Compound	System	Theory	Remark	Initial-state Ga 1s binding-energy shift (relative to its element's mean in the defect-free film) [eV]	Initial-state Ga 1s binding-energy shift (relative to the same atom without the defect) [eV]
amorphous Ga-Zn oxide (Ga:Zn = 1:1)	Ga atom (bonded to 4 O; 3.94 Å from the defect) at an O vacancy holding two H (charge 0; as two H on metals; the missing O was bonded to 2 Ga and 1 Zn; nearest metals Ga at 1.8 Å, Zn at 1.9 Å, Ga at 2.2 Å, Zn at 3.2 Å and Ga at 3.2 Å)	r2SCAN meta-GGA	not checked against measurements; a learned potential made the glass; with the core hole its sign may differ	0.34	0.42
amorphous multicomponent oxide with In, Ga and Zn cations in a mole ratio of 1:1:2	Ga atom (bonded to 4 O; 2.59 Å from the defect) at an O vacancy (charge 0; the missing O was bonded to 2 In and 1 Ga; nearest metals In at 2.0 Å, In at 2.4 Å, Ga at 2.6 Å, Zn at 3.1 Å and In at 3.8 Å)	r2SCAN meta-GGA	not checked against measurements; a learned potential made the glass; with the core hole its sign may differ	0.65	0.49
amorphous multicomponent oxide with In, Ga and Zn cations in a mole ratio of 2:2:1	Ga atom (bonded to 4 O; 2.96 Å from the defect) at interstitial H (charge +1; as a hydroxyl; nearest metals Ga at 2.5 Å, In at 2.7 Å, Ga at 2.8 Å, Zn at 2.8 Å and In at 2.9 Å)	r2SCAN meta-GGA	not checked against measurements; a learned potential made the glass; without the cell's charged background, about 0.2 eV higher per unit of positive charge; with the core hole its sign may differ	-0.16	0.19
amorphous indium gallium oxide with an atomic In:Ga ratio of 3:1	Ga atom (bonded to 4 O; 3.91 Å from the defect) at an O vacancy (charge 0; the missing O was bonded to 4 In; nearest metals In at 1.8 Å, In at 2.2 Å, In at 2.3 Å, In at 2.4 Å and Ga at 3.6 Å)	r2SCAN meta-GGA	not checked against measurements; a learned potential made the glass; with the core hole its sign may differ	-0.14	-0.06
reduced-density amorphous InGaZnO4 (ρ = 5.53 g cm⁻³)	Ga atom (bonded to 4 O; 3.04 Å from the defect) at an O vacancy holding one H (charge -1; as H on metal; the missing O was bonded to 2 In, 1 Ga and 1 Zn; nearest metals Zn at 1.6 Å, In at 2.0 Å, In at 2.7 Å, Ga at 3.3 Å and Zn at 3.4 Å)	r2SCAN meta-GGA	not checked against measurements; a learned potential made the glass; metals trap two of the electrons, and in HSE06 such forms are almost never as stable as charge +1; includes a lasting rearrangement of the glass; without the cell's charged background, about 0.2 eV higher per unit of positive charge; with the core hole its sign may differ	0.21	0.27
amorphous indium gallium oxide with an atomic In:Ga ratio of 2:1	Ga atom (bonded to 4 O; 3.43 Å from the defect) at an O vacancy holding one H (charge +1; as H on metal; the missing O was bonded to 2 In and 1 Ga; nearest metals Ga at 1.9 Å, In at 2.0 Å, In at 2.1 Å, Ga at 3.4 Å and In at 3.6 Å)	r2SCAN meta-GGA	not checked against measurements; a learned potential made the glass; without the cell's charged background, about 0.2 eV higher per unit of positive charge; with the core hole its sign may differ	-0.13	0.04
amorphous indium gallium oxide with an atomic In:Ga ratio of 1:1	Ga atom (bonded to 4 O; 3.37 Å from the defect) at an O vacancy holding two H (charge +2; as one H on metal and a hydroxyl; the missing O was bonded to 2 In and 1 Ga; nearest metals Ga at 1.9 Å, In at 2.3 Å, In at 2.3 Å, Ga at 3.6 Å and In at 3.7 Å)	r2SCAN meta-GGA	not checked against measurements; a learned potential made the glass; without the cell's charged background, about 0.2 eV higher per unit of positive charge; with the core hole its sign may differ	0.62	0.32
amorphous multicomponent oxide with In, Ga and Zn cations in a mole ratio of 5:1:6	Ga atom (bonded to 4 O; 3.29 Å from the defect) at an O vacancy holding one H (charge -1; as H on metal; the missing O was bonded to 4 In; nearest metals In at 1.7 Å, In at 2.2 Å, In at 2.3 Å, In at 2.6 Å and In at 3.7 Å)	r2SCAN meta-GGA	not checked against measurements; a learned potential made the glass; it may ionize in a larger cell; metals trap two of the electrons, and in HSE06 such forms are almost never as stable as charge +1; without the cell's charged background, about 0.2 eV higher per unit of positive charge; with the core hole its sign may differ	-0.23	0.04
amorphous In-Ga-Zn oxide (In:Ga:Zn = 1:3:2)	Ga atom (bonded to 4 O; 3.58 Å from the defect) at interstitial H (charge +1; as a hydroxyl; nearest metals Ga at 2.5 Å, Zn at 2.7 Å, In at 2.8 Å, Ga at 3.4 Å and Ga at 3.4 Å)	r2SCAN meta-GGA	not checked against measurements; a learned potential made the glass; without the cell's charged background, about 0.2 eV higher per unit of positive charge; with the core hole its sign may differ	0.32	-0.10
amorphous multicomponent oxide with In, Ga and Zn cations in a mole ratio of 1:3:6	Ga atom (with a share of the trapped electrons; neighbours O at 1.86, 1.91 and 1.95 Å; nearest metal In at 2.60 Å; 2.54 Å from the defect) at an O vacancy holding one H (charge -1; as H on metal; the missing O was bonded to 2 In, 1 Ga and 1 Zn; nearest metals In at 2.0 Å, Zn at 2.0 Å, Ga at 2.5 Å, In at 2.6 Å and Zn at 3.1 Å)	r2SCAN meta-GGA	not checked against measurements; a learned potential made the glass; the structure isn't a minimum in HSE06; metals trap two of the electrons, and in HSE06 such forms are almost never as stable as charge +1; includes a lasting rearrangement of the glass; without the cell's charged background, about 0.2 eV higher per unit of positive charge; with the core hole its sign may differ	-0.03	0.38
amorphous gallium zinc oxide with an atomic Ga:Zn ratio of 2:1	Ga atom (bonded to 4 O; 3.82 Å from the defect) at an O vacancy (charge 0; the missing O was bonded to 3 Ga; nearest metals Ga at 1.4 Å, Ga at 1.6 Å, Ga at 2.3 Å, Zn at 3.2 Å and Ga at 3.3 Å)	r2SCAN meta-GGA	not checked against measurements; a learned potential made the glass; with the core hole its sign may differ	0.04	-0.04
amorphous multicomponent oxide with In, Ga and Zn cations in a mole ratio of 3:1:2	Ga atom (neighbours O at 1.83, 1.84 and 1.85 Å; H at 1.60 Å; nearest metal Ga at 3.10 Å; 1.6 Å from the defect) at an O vacancy holding two H (charge +2; as one H on metal and a hydroxyl; the missing O was bonded to 2 In and 1 Ga; nearest metals Ga at 1.8 Å, In at 2.2 Å, In at 2.4 Å, Ga at 3.4 Å and Zn at 3.5 Å)	r2SCAN meta-GGA	not checked against measurements; a learned potential made the glass; without the cell's charged background, about 0.2 eV higher per unit of positive charge; with the core hole its sign may differ	0.64	0.56
amorphous form of Ga2O3	Ga atom (bonded to 5 O; 3.44 Å from the defect) at interstitial H (charge -1; as H on metal; nearest metals Ga at 1.5 Å, Ga at 1.9 Å, Ga at 2.9 Å, Ga at 3.2 Å and Ga at 3.3 Å)	r2SCAN meta-GGA	not checked against measurements; a learned potential made the glass; usually not the lowest form at this charge; without the cell's charged background, about 0.2 eV higher per unit of positive charge; with the core hole its sign may differ	0.39	-0.08
amorphous multicomponent oxide with In, Ga and Zn cations in a mole ratio of 2:1:1	Ga atom (bonded to 4 O; 3.54 Å from the defect) at an O vacancy (charge +2; the missing O was bonded to 2 In and 2 Zn; nearest metals Zn at 1.8 Å, Zn at 2.1 Å, In at 2.3 Å, In at 2.7 Å and Ga at 3.3 Å)	r2SCAN meta-GGA	not checked against measurements; a learned potential made the glass; includes a lasting rearrangement of the glass; without the cell's charged background, about 0.2 eV higher per unit of positive charge; with the core hole its sign may differ	0.01	-0.10
amorphous In-Ga-Zn oxide (In:Ga:Zn = 4:2:3)	Ga atom (neighbours O at 1.85, 1.85 and 1.89 Å; H at 1.60 Å; nearest metal Zn at 2.89 Å; 1.6 Å from the defect) at interstitial H (charge -1; as H on metal; nearest metals Ga at 1.6 Å, Zn at 2.0 Å, In at 2.7 Å, Zn at 3.0 Å and Zn at 3.3 Å)	r2SCAN meta-GGA	not checked against measurements; a learned potential made the glass; usually not the lowest form at this charge; without the cell's charged background, about 0.2 eV higher per unit of positive charge; with the core hole its sign may differ	-0.06	-0.27
amorphous multicomponent oxide with In, Ga and Zn cations in a mole ratio of 4:1:1	Ga atom (bonded to 5 O; 2.77 Å from the defect) at interstitial H (charge -1; as a hydroxyl; nearest metals Ga at 2.5 Å, In at 2.6 Å, In at 2.7 Å, Ga at 2.8 Å and In at 3.1 Å)	r2SCAN meta-GGA	not checked against measurements; a learned potential made the glass; metals trap two of the electrons, and in HSE06 such forms are almost never as stable as charge +1; includes a lasting rearrangement of the glass; without the cell's charged background, about 0.2 eV higher per unit of positive charge; with the core hole its sign may differ	0.10	0.18